First-principles data

| Formula | Symmetry | Case | Theory | Remark | Result |
|---|---|---|---|---|---|
| TiO2-terminated tetragonal SrTiO3(001), initially clean, with 7.4 HF nm⁻² adsorbed | - | reaction HF(g) → HF(surface, split or whole), cell area 1.21 nm² | HSE06//r2SCAN+rVV10 | not checked against measurements; a rebuilt layer, which a real surface needn't reach | average reaction energy from zero to this coverage -1.64 eV; mean reaction energy between 5.0 nm⁻² and this coverage -1.33 eV |
| gas-phase oxidative addition Ru(CH3)Cp(CO) + HBr → RuH(CH3)CpBr(CO) | - | - | ωB97M-V//ωB97X-D3(BJ) | this method missed its lab check on transition metals' reaction enthalpies; a species has a lower, rearranged form | ΔH_rxn at 298 K -117.5 kJ/mol; molar Gibbs energy change on reaction at 100 °C and a pressure of 1 bar -56.1 kJ/mol; molar Gibbs energy change on reaction at 200 °C and a pressure of 1 bar -39.5 kJ/mol; molar Gibbs energy change on reaction at 300 °C and a pressure of 1 bar -23.0 kJ/mol; molar Gibbs energy change on reaction at 400 °C and a pressure of 1 bar -6.4 kJ/mol |
| Al(CH3)3* → Al(CH3)2* + CH3* on ruthenium(0001) with a preadsorbed acac layer of 2.5 acac per nm² | - | 1.59 nm² cell, acac: acetylacetonate | rev-vdW-DF2 | the barrier may be too low, as DFT didn't follow the whole path; the saddle is mainly another motion than the bond's breaking | Al-C bond length in the transition state (breaking bond) 2.07 Å; ν_imag of the transition state (magnitude, slab frozen) 37 cm^-1; net atomic Bader charges summed over the adsorbate in the transition state 0.19 e; ZPE correction to the forward barrier -0.04 eV |
| wurtzite GaN | P63mc | In on Ga's site next to interstitial Ga, charge +1 | r²SCAN | - | q_Bader(N) for one atom 3.3 Å from the defect center -1.59 e; q_Bader(N) for one atom 3.4 Å from the defect center -1.60 e; q_Bader(N) for one atom 3.5 Å from the defect center -1.59 e; q_Bader(Ga) for one atom 3.8 Å from the defect center (lower of 2 distinct values at this distance) 1.32 e; Bader charge of one Ga atom 3.8 Å from the defect center (higher value of the 2 types at that distance) 1.59 e; q_Bader(Ga) for one atom 3.9 Å from the defect center 1.57 e |
| bare (100)-oriented silicon surface with asymmetric dimers in a primitive (2×2) pattern | - | C atom (in C4H10N; bonded to 3 H and C; one of 2 alike) of reacted SiH2(NEt2)2 (split into C4H12NSi (on Si) and C4H10N (on Si)), areal coverage of 0.42 per square nanometer | HSE06 ΔSCF on r2SCAN+rVV10 geometries | its lab check passed, but had no case like this; other products may be lower | C 1s binding energy (referenced to the vacuum level of the adsorbate-free surface, calibrated to one measured line) 289.47 eV |
| a Ge dangling bond (backed by two Si and one Ge) with added OH near the interface of SiO2 on relaxed Si0.5Ge0.5(001) | - | 0.5 Å into the Si0.5Ge0.5 from interface 2 | r²SCAN | one site in one model; this method missed its lab check | relaxed O-H bond length, charge 0 0.964 Å; harmonic O-H bond-stretching frequency, q = 0 3782 cm^-1; anharmonic ν(O-H), q = 0 3611 cm^-1; harmonic O-D bond-stretching wavenumber, charge state q = 0 2753 cm^-1; ν_anh(O-D), charge 0 2662 cm^-1 |
| the reaction Ni(iPr-dad)2* → Ni(iPr-dad)* + iPr-dad* on Ni/Si-terminated NiSi(111) precovered with 0.6 iPr-dad per nm² | - | 1.54 nm² cell, iPr-dad: 1,4-diisopropyl-1,4-diazabutadiene | optB88-vdW//rev-vdW-DF2 | the same calculation in rev-vdW-DF2 missed its lab check on clean surfaces' barriers; the layer rearranges into a higher form than its reference, and a lower one may exist; any barrier to entering the layer is left out; DFT didn't follow the whole path | transition-state energy referenced to the vapour-phase reactant -0.87 eV |
| a-InZnO (In:Zn = 5:1) | - | In atom (bonded to 4 O; 3.32 Å from the defect) at interstitial H (charge +1; as a hydroxyl; nearest metals In at 2.6 Å, In at 2.8 Å, In at 2.9 Å, In at 2.9 Å and In at 3.1 Å) | r²SCAN | such values missed their lab check, which had only other elements; a learned potential made the glass | nuclear quadrupole interaction constant C_Q(¹¹⁵In) 185 MHz; quadrupole asymmetry parameter η 0.62 |